{"compound": "UGe2", "space_group": "Cmmm", "method": "DFT-r2SCAN", "electrons per atom (filled shells, U 6d)": 2.9, "band centre from the Fermi level (filled shells, U 6d) [eV]": -3.13, "electrons per atom (filled shells, U 5f)": 2.9, "band centre from the Fermi level (filled shells, U 5f) [eV]": -0.73, "electrons per atom (filled shells, Ge 4s)": 1.3, "band centre from the Fermi level (filled shells, Ge 4s) [eV]": -8.14}
{"compound": "tetragonal Rh1 Sn1 Zn1", "space_group": "No. 129", "method": "DFT-r2SCAN", "electrons per atom (filled shells, Rh 4d)": 8.6, "band centre from the Fermi level (filled shells, Rh 4d) [eV]": -2.50, "electrons per atom (filled shells, Zn 3d)": 10, "band centre from the Fermi level (filled shells, Zn 3d) [eV]": -7.16, "electrons per atom (filled shells, Sn 5s)": 1.4, "band centre from the Fermi level (filled shells, Sn 5s) [eV]": -7.50}
{"compound": "triclinic C28H22Cl2CuN6O2S2", "space_group": "No. 2", "method": "r²SCAN+rVV10", "electrons per atom (filled shells, Cu 3d)": 9.3, "band centre from the valence band top (filled shells, Cu 3d) [eV]": -2.35, "electrons per atom (filled shells, C 2p)": 2.7, "band centre from the valence band top (filled shells, C 2p) [eV]": -5.32, "electrons per atom (filled shells, O 2p)": 4.6, "band centre from the valence band top (filled shells, O 2p) [eV]": -4.35}
{"compound": "TbCu4Al8", "space_group": "I4/mmm", "method": "DFT-r2SCAN", "electrons per atom (filled shells, Tb 5d)": 2.7, "band centre from the Fermi level (filled shells, Tb 5d) [eV]": -2.86, "electrons per atom (filled shells, Cu 3d)": 9.7, "band centre from the Fermi level (filled shells, Cu 3d) [eV]": -4.41, "electrons per atom (filled shells, Al 3p)": 2.3, "band centre from the Fermi level (filled shells, Al 3p) [eV]": -4.44}
{"compound": "monoclinic La1 Sm2 Te6 Tl3", "space_group": "No. 12", "method": "r²SCAN+rVV10", "electrons per atom (filled shells, Sm 5d)": 1.9, "electrons per atom (filled shells, Te 5s)": 1.7, "band centre from the valence band top (filled shells, Te 5s) [eV]": -10.95, "electrons per atom (filled shells, Te 5p)": 4.5, "band centre from the valence band top (filled shells, Te 5p) [eV]": -2.45}
{"compound": "Zr2RhGa8", "space_group": "P4/mmm", "method": "DFT-r2SCAN", "electrons per atom (filled shells, Ga 4p)": 2.0, "band centre from the Fermi level (filled shells, Ga 4p) [eV]": -4.13}
{"compound": "cubic N1 Ru2 Ta4", "space_group": "No. 227", "method": "DFT-r2SCAN", "electrons per atom (filled shells, Ta 5d)": 3.7, "band centre from the Fermi level (filled shells, Ta 5d) [eV]": -3.07, "electrons per atom (filled shells, Ru 4d)": 7.2, "band centre from the Fermi level (filled shells, Ru 4d) [eV]": -3.06, "electrons per atom (filled shells, N 2p)": 4.1, "band centre from the Fermi level (filled shells, N 2p) [eV]": -6.36}
{"compound": "rhombohedral Ag2 In1 Sc4 Zn1", "space_group": "No. 166", "method": "DFT-r2SCAN", "electrons per atom (filled shells, In 5s)": 1.3, "band centre from the Fermi level (filled shells, In 5s) [eV]": -5.98, "electrons per atom (filled shells, In 5p)": 3.0, "band centre from the Fermi level (filled shells, In 5p) [eV]": -2.18}
{"compound": "monoclinic Bi5 O12 Os2", "space_group": "No. 12", "method": "DFT-r2SCAN", "electrons per atom (filled shells, Bi 6s)": 1.8, "band centre from the valence band top (filled shells, Bi 6s) [eV]": -9.69, "electrons per atom (filled shells, Bi 6p)": 1.3, "band centre from the valence band top (filled shells, Bi 6p) [eV]": -5.23, "electrons per atom (filled shells, Os 5d)": 5.6, "band centre from the valence band top (filled shells, Os 5d) [eV]": -4.74}
{"compound": "KBeTiTe3", "space_group": "P21/m", "method": "r²SCAN+rVV10", "electrons per atom (filled shells, Te 5p)": 4.6, "band centre from the Fermi level (filled shells, Te 5p) [eV]": -2.90}
{"compound": "orthorhombic C6H6ClN", "space_group": "No. 62", "method": "r²SCAN+rVV10", "electrons per atom (filled shells, Cl 3p)": 5.1, "band centre from the valence band top (filled shells, Cl 3p) [eV]": -4.00}
{"compound": "triclinic C32H26CuN8O10", "space_group": "No. 2", "method": "r²SCAN+rVV10", "electrons per atom (filled shells, N 2p)": 3.6, "band centre from the valence band top (filled shells, N 2p) [eV]": -5.69, "electrons per atom (filled shells, H 1s)": 0.6, "band centre from the valence band top (filled shells, H 1s) [eV]": -7.12}